fluorine substituting for oxygen at the 180-degree domain wall on (21-30) in wurtzite ZnO, an IDB* broken by a kink at every 2.5 cells, which steps forward by shifting these kinks along, carrying one defect of charge +1 on every 89 Å² of wall | PBEsol on r2SCAN+rVV10 geometries (remark: not checked against measurements; uncorrected for its images' field, which can attract the wall) | binding energy to the wall (positive if they attract) 0.148 eV | size of its energy difference between the two domains 0.002 eV
uncovered (111) face of In2O3 in its bixbyite form, surface In atom (bonded to 5 O, and to F of the adsorbate; 1.0 Å below the adsorbate-free surface's top heavy atom; one of 4 alike) beside reacted NF3 (split into NO (with O from the slab, on O) and 3 × F (on In)), adsorbed at a surface density of 0.56 × 10¹⁴ per cm² | HSE06 ΔSCF on r2SCAN+rVV10 geometries (remark: its lab check passed, but had no case like this; its calibration, in a metal, may not carry over; other products may be lower) | core-level In 3d5/2 binding energy (from the vacuum level of the adsorbate-free surface, calibrated to one measured line) 449.75 eV
NH2/NH-terminated β-Si3N4(0001) (6.0 NH2/nm², 6.0 NH/nm²), etch step (*N)2(*NH)Sn(NH2) + HCl(g) → (*N)2(*NH)SnCl + NH3(g) (HCl replacing NH2; Sn in place of the reacting Si atom), 1.50 nm² supercell | transition-state theory on HSE06-D3(BJ)//r2SCAN+rVV10 (remark: r2SCAN+rVV10 missed its lab check on barriers; a higher saddle may lie on the way; the saddle covers only a later part of the step) | log10 of the rate constant of crossing the barrier in s⁻¹ (from the start of the path, 25 °C) 8.8 | log10 of the rate constant of crossing the barrier in s⁻¹ (from the start of the path, 250 °C) 10.7 | log10 of the rate constant of crossing the barrier in s⁻¹ (from the start of the path, 600 °C) 11.7
amorphous indium-gallium oxide (1:2 In:Ga), Ga atom (bonded to 4 O at 1.82 to 1.89 Å), sample 3, generated by quenching, no defect introduced | r2SCAN with semicore states (remark: such values missed their lab check; a learned potential made the glass) | quadrupole coupling C_Q of ⁷¹Ga 22.2 MHz
Langmuir–Hinshelwood step H* + Ti(CH3)Cl3* → Ti(CH3)Cl2* + HCl* over silicon-terminated C49-TiSi2(021) (a < c < b cell) | harmonic transition-state theory on optB88-vdW//rev-vdW-DF2 (remark: the same calculation in rev-vdW-DF2 missed its lab check on barriers; an adsorbed state has a lower form, perhaps behind a barrier; only an estimate, as no saddle converged) | log10 of the forward rate constant in s⁻¹ (200 °C, per site at unit coverages) 2.1 | log10 of the forward rate constant in s⁻¹ (300 °C, per site at unit coverages) 4.0 | log10 of the forward rate constant in s⁻¹ (400 °C, per site at unit coverages) 5.2
amorphous Ga2O3, O atom (bonded to 2 Ga; to 3 Ga without the defect; 2.84 Å from the defect) at an O vacancy (charge 0; the missing O was bonded to 3 Ga; nearest metals Ga at 1.4 Å, Ga at 1.7 Å, Ga at 2.3 Å, Ga at 3.3 Å and Ga at 3.4 Å) | DFT (r2SCAN) (remark: not checked against measurements; a learned potential made the glass; includes a lasting rearrangement of the glass; with the core hole its sign may differ) | initial-state O 1s binding-energy shift (relative to its element's mean in the defect-free film) -0.60 eV | initial-state O 1s binding-energy shift (relative to the same atom without the defect) -0.46 eV
the first intermediate in the aqueous cleavage of the Si-Ge bond of SiH3-GeH3 (a cluster model of SiGe) by HF2⁻ with NH4⁺, 3 further explicit waters, etchant at 1 mol/L, its parts already together, associative path; at this point: adduct | ωB97M-V/SMD//B3LYP-D4 | Si-Ge Wiberg bond order (bond to the leaving group) 0.77 | intrinsic atomic orbital charge on the central Si 0.72 e | intrinsic atomic orbital charge on the leaving Ge 0.02 e | Si-F Wiberg bond order (new bond) 0.32
gas-phase dissociation AsMe2(OtBu) → AsMe2 + OtBu | CCSD(T)//ωB97X-D3(BJ) (remark: not checked against measurements) | bond dissociation energy at 0 K 3.24 eV
amorphous indium-zinc oxide (5:1 In:Zn), O atom (neighbours Zn at 2.05 Å (which has 5 O), In at 2.14 Å (5 O), In at 2.17 Å (6 O), In at 2.17 Å (5 O); 3.39 Å from the defect) at an O vacancy (charge +2; the missing O was bonded to 3 In and 1 Zn; nearest metals Zn at 1.3 Å, In at 2.3 Å, In at 2.4 Å, In at 2.9 Å and Zn at 3.2 Å) | LAK ΔSCF on r2SCAN geometries (remark: not checked against measurements; a learned potential made the glass; includes a lasting rearrangement of the glass; without the cell's charged background, about 0.2 eV higher per unit of positive charge) | core-level O 1s binding-energy shift (relative to its element's mean in the defect-free film) 0.45 eV
bare Ta(110), band of the bend of CH bonded to two C and Ru (mixed with the C-C stretch of CH bonded to two C and Ru; the 3rd highest in wavenumber of 6 such; 2 modes per cell) at the reacting site after the step RuCp2 → Ru(C5H5)* + C5H5*, 1.2 nm² cell | r2SCAN+rVV10 (remark: the product may have lower forms) | share of the named motion in the band 78 %
the aqueous reaction HF + Ge(GeH3)2(OGeH3)2 → GeF(GeH3)(OGeH3)2 + GeH4, undissociated molecules at 1 mol/L in pure water, no explicit solvent | LC-ωPBE-D3(BJ)/SMD//B3LYP-D4 (remark: checked against only a few measurements; the continuum hydrates HF too weakly) | Gibbs energy of reaction at 25 °C -52.1 kJ/mol
hydroxylated α-Al2O3(0001), with 15.3 bridging OH per nm², etch step *Al + *OH + HF(g) + HF(g) → *Al-F + HF(g) + H2O(g) (HF turning OH into H2O, with a second HF as the proton's relay), 1.37 nm² cell | ωB97M-V//r2SCAN+rVV10 (remark: not checked against measurements; a barrierless path may exist; a higher saddle may lie on the way; a lower path may exist; a surface atom is also pulled from its site; the saddle covers only a later part of the step) | activation barrier (from the adsorbed state) 1.60 eV | transition-state energy (relative to the separated reactants) 0.14 eV
amorphous gallium-zinc oxide (2:1 Ga:Zn), Zn atom (bonded to 4 O at 1.89 to 2.02 Å), sample 3, generated by quenching, no defect introduced | r2SCAN with semicore states (remark: such values missed their lab check; a learned potential made the glass) | quadrupole coupling C_Q of ⁶⁷Zn 18.7 MHz
amorphous indium-gallium oxide (2:1 In:Ga), O atom (of a hydroxyl; neighbours In at 2.22 Å (which has 6 O), In at 2.24 Å (5 O), In at 2.41 Å (4 O); H at 0.989 Å; 0.99 Å from the defect) at interstitial H (charge -1; as a hydroxyl; nearest metals Ga at 2.4 Å, In at 2.5 Å, In at 2.6 Å, In at 2.6 Å and In at 2.9 Å) | HSE06 ΔSCF on r2SCAN geometries (remark: a learned potential made the glass; it may ionize in a larger cell; metals trap two of the electrons, and in HSE06 such forms are almost never as stable as charge +1; without the cell's charged background, about 0.2 eV higher per unit of positive charge) | core-level O 1s binding-energy shift (relative to its element's mean in the defect-free film) 1.01 eV
bimolecular gas-phase exchange NbHF4 + BH3 → NbH2F3 + BH2F | r2SCAN-D4//ωB97X-D3(BJ) (remark: not checked against measurements) | reaction enthalpy at 298 K 32.0 kJ/mol
Cl-doped wurtzite CdS (P6₃mc) with Cl on 1.39% of the S sites (2.8×10²⁰ cm⁻³), periodically arranged neutral impurities, cell dimensions from r2SCAN+rVV10 for the undoped crystal, no spin-orbit interaction | TASK on r2SCAN geometries (remark: the same calculation in HSE06 missed its lab check) | rise of the absorption edge (undoped host with as many electrons in rigid bands) 0.664 eV | optical effective mass (undoped host with as many electrons in rigid bands) 0.332 m_e | unscreened plasma energy (undoped host with as many electrons in rigid bands) 1.07 eV
GaF3(01-12) (6-fold coordinated site), top Ga atom (originally bonded to 6 F) carrying 1 HCOO (the surface has 1 F fewer), surface unit cell of 2.01 nm² | r2SCAN+rVV10 (remark: a state may be metastable) | Bader charge of the Ga atom 2.22 e | total Bader charge of the ligands -0.62 e | outward displacement of the Ga atom -0.10 Å | length of the Ga atom's shortest bond to the surface 1.88 Å | number of the Ga atom's remaining bonds to the surface 5
a shorted capacitor of wurtzite Al0.67Sc0.33N (0001) between Mo(110) electrodes, 8 cation planes thick, ordered alloy with zigzag chains of the rarer cation, bcc Mo strained to fit the film, abrupt single-domain model, with Nb in place of the metal of the electrode's first plane at its top interface, at the bottom electrode | r2SCAN+rVV10 (remark: this method missed its lab check; includes any change in the interface's bonding) | change in the electron barrier on polarization switching (pointing away from the electrode minus toward it) -0.41 eV | effective screening length -0.016 Å
Ru2Al3 (space group I4/mmm), In_Ru defect | DFT (r2SCAN) (remark: not checked against measurements) | solution energy (against bulk In and bulk Ru) 2.49 eV
interstitial hydrogen near the SiO2-on-Si0.5Ge0.5(001) interface, Si0.5Ge0.5 strained to Si, 1.1 Å into the amorphous SiO2 from interface 2, bonded to 1 O at charge +1, bonded to 1 Si at charge -1, Fermi level at the VBM of Si0.5Ge0.5, against H2 molecules | HISS (remark: one site in one model; not checked against measurements) | formation energy (charge +1) 0.87 eV | formation energy (charge -1) 1.73 eV
reaction Al(CH3)(Cp)* → Al(CH3)* + (Cp)* on Al/Cu-terminated θ-CuAl2(101) | rev-vdW-DF2 (remark: this method puts whole depositions too far uphill) | reaction energy (each species adsorbed separately) -0.06 eV
amorphous Y2O3, reaction Y-O + NH3 → Y-NH2 + H-O of one molecule with one Y-O bond, at one 2.33 Å bond picked for a low product, with the attacked Y bonded to 7 O, and the leaving O to 4 Y at angles of 103°, 132° and 139° to the bond | transition-state theory on r2SCAN+rVV10 (remark: not checked against measurements; a learned potential made the glass; other bonds change too; the search is unsure in glasses with a metal; no tunnelling or back reaction) | log10 of the rate constant in s⁻¹ (once the molecule is beside the bond, 400 °C) 11.8 | log10 of the rate constant in s⁻¹ (once the molecule is beside the bond, 900 °C) 12.5
amorphous indium-zinc oxide (1:2 In:Zn), Zn atom (bonded to 4 O; 2.85 Å from the defect) at an O vacancy holding one H (charge +1; as H on metal; the missing O was bonded to 1 In and 3 Zn; nearest metals Zn at 1.7 Å, In at 1.9 Å, Zn at 2.2 Å, Zn at 2.7 Å and In at 3.3 Å) | HSE06 on r2SCAN geometries (remark: such values missed their lab check; a learned potential made the glass) | quadrupole coupling C_Q of ⁶⁷Zn -11.5 MHz
(0001)-oriented AlN with three-quarters of a monolayer of fluorine atoms, referenced to the topmost aluminum layer, N atom (bonded to 2 C and Si, and to Al of the surface) of intact adsorbed SiMe3(NMe2), adsorbed at a surface density of 1.00 × 10¹⁴ per cm² | r2SCAN ΔSCF on r2SCAN+rVV10 geometries (remark: not checked against measurements; the slab has an unscreened polarization field; a bond of the surface opens) | core-level N 1s binding-energy shift (relative to N bonded to 2 C and Si in gaseous SiMe3(NMe2)) 1.83 eV | initial-state part of the N 1s shift (relative to N bonded to 2 C and Si in gaseous SiMe3(NMe2)) 3.40 eV | final-state (screening) part of the N 1s shift (relative to N bonded to 2 C and Si in gaseous SiMe3(NMe2)) -1.57 eV